Si2SeS3 (C2) by PET-OMAD-S+D3(BJ) (machine-learned potential) => heat of formation -0.7 eV/atom
VWCr2 (Fm-3m) by SOGGA => heat of formation -0.1 eV/atom
ScPO4 (scandium phosphate) (P21/c) by WC (remark: doubtful: it includes the strain energy of another functional's geometry) => heat of formation -2.8 eV/atom
Na2AgAsSe4 (I-4) by r2SCAN meta-GGA => heat of formation -0.6 eV/atom